Calculated properties

At the r2SCAN+rVV10 level, C10H12N2O4Zn in P2/c shows a 2p-projected electron count per N site in the occupied bands of 4.1, a N 2p-band center vs. VBM (occupied states) of -4.73 eV, a 1s-projected electron count per H site in the occupied bands of 0.6, a H 1s-band center vs. VBM (occupied states) of -5.22 eV, a 3d-projected electron count per Zn site in the occupied bands of 9.9 and a Zn 3d-band center vs. VBM (occupied states) of -4.06 eV. According to DFT (r2SCAN), B6GaO12PZn3 in R3m has a 3d-projected electron count per Zn site in the occupied bands of 9.9, a Zn 3d-band center vs. VBM (occupied states) of -4.80 eV, a 4s-projected electron count per Ga site in the occupied bands of 0.7, a Ga 4s-band center vs. VBM (occupied states) of -6.49 eV, a 4p-projected electron count per Ga site in the occupied bands of 1.0 and a Ga 4p-band center vs. VBM (occupied states) of -4.76 eV.